With MACE-MPA-0 (machine-learned potential), we obtain for InScN2 (space group P3m1) a K0 of 170 GPa.
With r2SCAN+rVV10, we obtain for ordered AlAs₀.₅Sb₀.₅ (space group R3m) ((0001)-plane biaxial strain: +1%) an atomic volume of 26.3 Å3/atom.
With PET-OMat-S (machine-learned potential), we obtain for SnSi3O8 (space group C2/m) (+2% biaxial strain in the (010) plane) an E_strain of 8.286 meV per atom and an avg. in-plane stress (+ = tension) of 6.856 GPa.
With r2SCAN, we obtain for ordered Cd₀.₂Mg₀.₈S₀.₆Se₀.₄ (space group R3m) (remark: without LO-TO splitting) a top zone-centre optical mode of 395 cm^-1.
With HSE06@PBE, we obtain for Bi5Sb3Se12 (space group Pm) (+5.4% shear strain between [100] and [010]) a calculated band-gap energy of 1.40 eV.
Calculations on Zn₃Al₂SnO₈ (space group Cm) with r2SCAN+D3(BJ) yield a me* of 0.30 m0.
With CHGNet 0.3.0 (machine-learned potential), we obtain for ScInO₃ (space group R3c) a K0 of 140 GPa.
With LDA, we obtain for GaAl2As3 (space group Imm2) (at 6 GPa) (remark: doubtful) a me* of 0.30 m0.
Calculations on CdZn4SSe4 (space group R3m) with PET-OMAD-S (machine-learned potential) (remark: without LO-TO splitting) yield a top zone-centre optical mode of 315 cm^-1.
Calculations on CdIn2Se4 (space group I-42m) (at 1.5 GPa) with PBE yield a lattice parameter a of 5.813 Å, a unit-cell edge length c of 11.86 Å, a density of 5.451 g/cm3, a mean NN distance of 2.632 Å, a min. In–1NN distance of 2.625 Å and a longest center-to-vertex distance in the In coordination polyhedron of 2.625 Å. As measured, CdIn2Se4 (tetragonal pseudocubic, P-42m) at ambient pressure has a density of 5.54 g/cm³.
With LDA, we obtain for Ni₃Al₄ (space group C2/m) (uniaxial [010] strain of -0.5%) an atomic volume of 13.5 Å3/atom.
With GFN1-xTB (tight binding), we obtain for ordered Si₁.₅Ge₀.₅C (space group P3m1) a calculated band-gap energy of 0.00 eV.